Within r²SCAN, Ag2Au3Zn8 (C2/m) is found to have a CIELAB lightness L* of 88, a CIE 1976 a* coordinate of 3, a CIELAB b* of 2 and a CIELAB chroma of 4. Within r²SCAN, CsGeON (Pca2_1) is found to have a calculated minimum direct band gap of 3.30 eV. Within r2SCAN shifted to the HSE06 gap, KRhAs2O7 (P-1) is found to have a RI at 589 nm (34° from the c axis) of 1.91, a refractive index at 589 nm for light polarized at 46° to a of 1.94 and a n(589 nm) at 30° from the b axis of 1.98. ordered Cs0.25Rb0.75Au (R-3m) was studied in r2SCAN shifted to the HSE06 gap + SOC, where its real part of the refractive index at 589 nm with the electric field perpendicular to c equals 3.25 and its refractive index n in the crystallographic c direction at λ = 589 nm equals 3.24.